DFT results

* Mg3Zn5S6Te2 (P3m1): vdW-DF2 calculated lowest direct bandgap 0.313 eV
* Hf4NbN4 (I4/m): r2SCAN density of electronic states g(E) within roughly 0.2 eV on either side of the Fermi level 0.297 states/eV per atom
* WPt2Co (Cmcm), under an applied pressure of 4 GPa: HSE06 net magnetization 0.7 μB per atom
* TiCo (Pm-3m), (110) biaxial strain, ε = -1%: r2SCAN density of electronic states g(E) within roughly 0.2 eV on either side of the Fermi level 0.587 states/eV per atom, mean Fermi speed 4.322 10⁵ m/s, spin polarization ratio near the Fermi energy 68.13 %, maximum spin magnetic moment on a single atom 1.389 μ_B